DFT results

When a Zn atom (neighbours O at 1.96, 1.99 and 2.05 Å; H at 1.65 Å; nearest metal Zn at 3.02 Å; 1.65 Å from the defect) at an O vacancy holding one H (charge 0; as H on metal; the missing O was bonded to 2 In and 2 Zn; nearest metals Zn at 2.0 Å, In at 2.1 Å, In at 2.4 Å, Zn at 3.0 Å and Zn at 3.1 Å) in amorphous In-Zn oxide (In:Zn = 1:3) is calculated with r²SCAN (remark: not checked against measurements; a learned potential made the glass; the isotropic part lacks core polarization; this form is never the stable one in HSE06), the isotropic part of the ⁶⁷Zn hyperfine interaction is 52.0 MHz, the ⁶⁷Zn hyperfine principal value (smallest in magnitude) is 47.8 MHz, the ⁶⁷Zn hyperfine principal value (intermediate in magnitude) is 49.2 MHz and the zinc-67 principal hyperfine parameter A of largest magnitude is 59.0 MHz.

We ran HSE06 on r2SCAN geometries on a Zn atom (neighbours O at 1.88, 1.91 and 1.96 Å; H at 1.57 Å; nearest metal Ga at 2.86 Å; 1.57 Å from the defect) at interstitial H (charge 0; as H on metal; nearest metals Zn at 1.6 Å, Ga at 3.5 Å, Ga at 4.1 Å, Ga at 4.2 Å and In at 4.4 Å) in amorphous InGaZnO4 with a low mass density of 4.75 g cm⁻³ (remark: a learned potential made the glass; the isotropic part lacks core polarization; this form is never the stable one in HSE06) and found that its isotropic part of the ⁶⁷Zn hyperfine interaction is -74.0 MHz, its ⁶⁷Zn hyperfine principal value (smallest in magnitude) is -47.0 MHz, its ⁶⁷Zn hyperfine principal value (intermediate in magnitude) is -69.0 MHz and its zinc-67 principal hyperfine parameter A of largest magnitude is -107 MHz.

When a Zn atom (neighbours O at 1.92, 1.98, 2.03 and 2.05 Å; nearest metal Zn at 2.85 Å; 4.3 Å from the defect) at an O vacancy (charge +1; the missing O was bonded to 2 Ga and 1 Zn; nearest metals Ga at 1.6 Å, Zn at 2.0 Å, Ga at 2.9 Å, Zn at 3.0 Å and Ga at 3.4 Å) in amorphous Ga-Zn-O with Ga:Zn = 1:5 is calculated with HSE06 on r2SCAN geometries (remark: not checked against measurements; a learned potential made the glass; the isotropic part lacks core polarization; this form is never the stable one in HSE06), the isotropic part of the ⁶⁷Zn hyperfine interaction is 9.4 MHz, the ⁶⁷Zn hyperfine principal value (smallest in magnitude) is 8.9 MHz, the ⁶⁷Zn hyperfine principal value (intermediate in magnitude) is 9.0 MHz and the zinc-67 principal hyperfine parameter A of largest magnitude is 10.4 MHz.

When a Zn atom (neighbours O at 1.89, 1.90, 1.97 and 2.08 Å; nearest metal Ga at 2.80 Å; 2.67 Å from the defect) at interstitial H (charge 0; as H on metal; nearest metals Zn at 1.9 Å, Zn at 2.5 Å, Ga at 2.5 Å, Zn at 2.7 Å and Ga at 3.0 Å) in amorphous In-Ga-Zn oxide (In:Ga:Zn = 1:3:2) is calculated with HSE06 on r2SCAN geometries (remark: a learned potential made the glass; the structure isn't a minimum in HSE06; the isotropic part lacks core polarization; this form is never the stable one in HSE06), the isotropic part of the ⁶⁷Zn hyperfine interaction is -6.2 MHz, the ⁶⁷Zn hyperfine principal value (smallest in magnitude) is -5.7 MHz, the ⁶⁷Zn hyperfine principal value (intermediate in magnitude) is -6.0 MHz and the zinc-67 principal hyperfine parameter A of largest magnitude is -6.9 MHz.

We ran LAK on r2SCAN geometries on a Zn atom (neighbours O at 1.95, 1.96 and 1.96 Å; nearest metal Ga at 2.89 Å; 1.72 Å from the defect) at an O vacancy holding one H (charge 0; as H on metal; the missing O was bonded to 3 In and 1 Ga; nearest metals Zn at 1.7 Å, Ga at 1.8 Å, In at 2.5 Å, Zn at 2.9 Å and Zn at 3.5 Å) in amorphous 3:1:2 indium-gallium-zinc oxide (remark: not checked against measurements; a learned potential made the glass; the isotropic part lacks core polarization; this form is never the stable one in HSE06) and found that its isotropic part of the ⁶⁷Zn hyperfine interaction is 152 MHz, its ⁶⁷Zn hyperfine principal value (smallest in magnitude) is 143 MHz, its ⁶⁷Zn hyperfine principal value (intermediate in magnitude) is 144 MHz and its zinc-67 principal hyperfine parameter A of largest magnitude is 170 MHz.

When a Zn atom (neighbours O at 1.93, 2.00, 2.15 and 2.17 Å; H at 1.73 Å; nearest metal Ga at 2.74 Å; 1.73 Å from the defect) at an O vacancy holding one H (charge 0; as H on metal; the missing O was bonded to 2 Ga and 1 Zn; nearest metals Ga at 1.8 Å, Zn at 2.0 Å, Ga at 2.4 Å, Zn at 2.5 Å and Zn at 3.1 Å) in amorphous 1:3:6 indium-gallium-zinc oxide is calculated with LAK on r2SCAN geometries (remark: not checked against measurements; a learned potential made the glass; it may ionize in a larger cell; the isotropic part lacks core polarization; this form is never the stable one in HSE06), the isotropic part of the ⁶⁷Zn hyperfine interaction is 68.9 MHz, the ⁶⁷Zn hyperfine principal value (smallest in magnitude) is 64.5 MHz, the ⁶⁷Zn hyperfine principal value (intermediate in magnitude) is 64.8 MHz and the zinc-67 principal hyperfine parameter A of largest magnitude is 77.2 MHz.

When a Zn atom (neighbours O at 1.98, 1.98 and 2.00 Å; H at 1.82 Å; nearest metal In at 3.11 Å; 1.82 Å from the defect) at an O vacancy holding two H (charge +1; as two H on metals; the missing O was bonded to 1 In and 3 Zn; nearest metals Zn at 2.0 Å, Zn at 2.1 Å, In at 2.2 Å, Zn at 2.8 Å and Zn at 3.3 Å) in amorphous In-Ga-Zn oxide (In:Ga:Zn = 3:1:1) is calculated with HSE06 on r2SCAN geometries (remark: a learned potential made the glass; the structure isn't a minimum in HSE06; the isotropic part lacks core polarization; this form is never the stable one in HSE06), the isotropic part of the ⁶⁷Zn hyperfine interaction is -19.2 MHz, the ⁶⁷Zn hyperfine principal value (smallest in magnitude) is -4.9 MHz, the ⁶⁷Zn hyperfine principal value (intermediate in magnitude) is -24.0 MHz and the zinc-67 principal hyperfine parameter A of largest magnitude is -28.7 MHz.

We ran LAK on r2SCAN geometries on a Zn atom (neighbours O at 1.90, 1.93 and 1.94 Å; nearest metal Ga at 2.82 Å; 2.62 Å from the defect) at an O vacancy (charge +1; the missing O was bonded to 2 Ga and 1 Zn; nearest metals Ga at 1.8 Å, Ga at 1.9 Å, Zn at 2.6 Å, Ga at 3.5 Å and Ga at 3.8 Å) in amorphous Ga-Zn oxide (Ga:Zn = 1:1) (remark: not checked against measurements; a learned potential made the glass; the isotropic part lacks core polarization; this form is never the stable one in HSE06) and found that its isotropic part of the ⁶⁷Zn hyperfine interaction is -3.8 MHz, its ⁶⁷Zn hyperfine principal value (smallest in magnitude) is -2.8 MHz, its ⁶⁷Zn hyperfine principal value (intermediate in magnitude) is -4.0 MHz and its zinc-67 principal hyperfine parameter A of largest magnitude is -4.5 MHz.

When a Zn atom (neighbours O at 1.91, 1.97, 1.97 and 2.02 Å; nearest metal Zn at 2.74 Å; 4.38 Å from the defect) at an O vacancy (charge +1; the missing O was bonded to 2 Ga and 1 Zn; nearest metals Ga at 1.7 Å, Ga at 1.7 Å, Zn at 2.2 Å, Zn at 2.7 Å and Zn at 3.6 Å) in amorphous Ga-Zn oxide (Ga:Zn = 1:2) is calculated with LAK on r2SCAN geometries (remark: not checked against measurements; a learned potential made the glass; the isotropic part lacks core polarization; this form is never the stable one in HSE06), the isotropic part of the ⁶⁷Zn hyperfine interaction is 5.0 MHz, the ⁶⁷Zn hyperfine principal value (smallest in magnitude) is 4.1 MHz, the ⁶⁷Zn hyperfine principal value (intermediate in magnitude) is 4.2 MHz and the zinc-67 principal hyperfine parameter A of largest magnitude is 6.8 MHz.

We ran HSE06 on r2SCAN geometries on a Zn atom (neighbours O at 1.92, 1.93, 1.99 and 2.14 Å; H at 1.88 Å; nearest metal Zn at 2.64 Å; 1.88 Å from the defect) at interstitial H (charge 0; as H on metal; nearest metals Zn at 1.6 Å, Zn at 1.7 Å, Zn at 1.9 Å, Zn at 3.2 Å and Zn at 3.2 Å) in amorphous 2:1:3 indium-gallium-zinc oxide (remark: a learned potential made the glass; the structure isn't a minimum in HSE06; the isotropic part lacks core polarization; this form is never the stable one in HSE06) and found that its isotropic part of the ⁶⁷Zn hyperfine interaction is -21.3 MHz, its ⁶⁷Zn hyperfine principal value (smallest in magnitude) is -14.4 MHz, its ⁶⁷Zn hyperfine principal value (intermediate in magnitude) is -23.8 MHz and its zinc-67 principal hyperfine parameter A of largest magnitude is -25.6 MHz.

When a Zn atom (neighbours O at 1.91, 1.97, 1.97 and 2.06 Å; H at 1.80 Å; nearest metal Ga at 2.93 Å; 1.8 Å from the defect) at interstitial H (charge 0; as H on metal; nearest metals Zn at 1.8 Å, Zn at 1.9 Å, In at 2.0 Å, Zn at 2.4 Å and Ga at 3.2 Å) in amorphous 2:1:1 indium-gallium-zinc oxide is calculated with r²SCAN (remark: a learned potential made the glass; the isotropic part lacks core polarization; this form is never the stable one in HSE06), the isotropic part of the ⁶⁷Zn hyperfine interaction is -26.8 MHz, the ⁶⁷Zn hyperfine principal value (smallest in magnitude) is -12.8 MHz, the ⁶⁷Zn hyperfine principal value (intermediate in magnitude) is -28.9 MHz and the zinc-67 principal hyperfine parameter A of largest magnitude is -38.6 MHz.

When a Zn atom (neighbours O at 1.94, 1.96, 1.96 and 2.14 Å; nearest metal Zn at 2.82 Å; 1.97 Å from the defect) at an O vacancy (charge +1; the missing O was bonded to 2 In and 2 Zn; nearest metals Zn at 2.0 Å, In at 2.3 Å, Zn at 2.5 Å, In at 2.9 Å and Zn at 3.3 Å) in amorphous In-Zn-O with In:Zn = 1:5 is calculated with r²SCAN (remark: not checked against measurements; a learned potential made the glass; it may ionize in a larger cell; the isotropic part lacks core polarization; this form is never the stable one in HSE06), the isotropic part of the ⁶⁷Zn hyperfine interaction is 50.3 MHz, the ⁶⁷Zn hyperfine principal value (smallest in magnitude) is 47.0 MHz, the ⁶⁷Zn hyperfine principal value (intermediate in magnitude) is 49.0 MHz and the zinc-67 principal hyperfine parameter A of largest magnitude is 55.0 MHz.

When a Zn atom (neighbours O at 1.91, 1.93, 2.02 and 2.32 Å; nearest metal Zn at 3.11 Å; 4.58 Å from the defect) at an O vacancy (charge +1; the missing O was bonded to 2 Ga and 1 Zn; nearest metals Ga at 1.6 Å, Ga at 2.0 Å, Zn at 2.3 Å, Zn at 3.5 Å and Ga at 3.6 Å) in amorphous 1:1:2 indium-gallium-zinc oxide is calculated with r²SCAN (remark: not checked against measurements; a learned potential made the glass; the isotropic part lacks core polarization; this form is never the stable one in HSE06), the isotropic part of the ⁶⁷Zn hyperfine interaction is 8.5 MHz, the ⁶⁷Zn hyperfine principal value (smallest in magnitude) is 7.6 MHz, the ⁶⁷Zn hyperfine principal value (intermediate in magnitude) is 8.1 MHz and the zinc-67 principal hyperfine parameter A of largest magnitude is 9.9 MHz.

When a Zn atom (neighbours O at 1.94, 1.99 and 2.09 Å; H at 1.80 and 1.95 Å; nearest metal Zn at 2.96 Å; 1.8 Å from the defect) at an O vacancy holding two H (charge +1; as two H on metals; the missing O was bonded to 2 In and 2 Zn; nearest metals Zn at 2.0 Å, In at 2.0 Å, Zn at 2.2 Å, In at 2.9 Å and Ga at 3.0 Å) in amorphous 1:1:4 indium-gallium-zinc oxide is calculated with HSE06 on r2SCAN geometries (remark: a learned potential made the glass; the structure isn't a minimum in HSE06; the isotropic part lacks core polarization; this form is never the stable one in HSE06), the isotropic part of the ⁶⁷Zn hyperfine interaction is -35.9 MHz, the ⁶⁷Zn hyperfine principal value (smallest in magnitude) is -25.1 MHz, the ⁶⁷Zn hyperfine principal value (intermediate in magnitude) is -36.0 MHz and the zinc-67 principal hyperfine parameter A of largest magnitude is -46.7 MHz.

When a Zn atom (neighbours O at 1.87, 1.88 and 1.92 Å; nearest metal Zn at 3.03 Å; 2.02 Å from the defect) at an O vacancy (charge +1; the missing O was bonded to 1 In, 1 Ga and 2 Zn; nearest metals Ga at 1.7 Å, Zn at 1.8 Å, Zn at 2.0 Å, In at 2.6 Å and Zn at 3.3 Å) in amorphous In-Ga-Zn oxide (In:Ga:Zn = 5:1:6) is calculated with HSE06 on r2SCAN geometries (remark: not checked against measurements; a learned potential made the glass; the isotropic part lacks core polarization; this form is never the stable one in HSE06), the isotropic part of the ⁶⁷Zn hyperfine interaction is 14.3 MHz, the ⁶⁷Zn hyperfine principal value (smallest in magnitude) is 10.1 MHz, the ⁶⁷Zn hyperfine principal value (intermediate in magnitude) is 11.1 MHz and the zinc-67 principal hyperfine parameter A of largest magnitude is 21.7 MHz.

When a Zn atom (neighbours O at 2.00, 2.02, 2.03 and 2.07 Å; H at 1.69 Å; nearest metal In at 3.03 Å; 1.69 Å from the defect) at interstitial H (charge 0; as H on metal; nearest metals Zn at 1.7 Å, Zn at 1.8 Å, Zn at 2.9 Å, In at 3.1 Å and Zn at 3.2 Å) in amorphous In-Zn oxide (In:Zn = 1:2) is calculated with HSE06 on r2SCAN geometries (remark: a learned potential made the glass; the isotropic part lacks core polarization; this form is never the stable one in HSE06), the isotropic part of the ⁶⁷Zn hyperfine interaction is -59.3 MHz, the ⁶⁷Zn hyperfine principal value (smallest in magnitude) is -44.8 MHz, the ⁶⁷Zn hyperfine principal value (intermediate in magnitude) is -54.1 MHz and the zinc-67 principal hyperfine parameter A of largest magnitude is -79.0 MHz.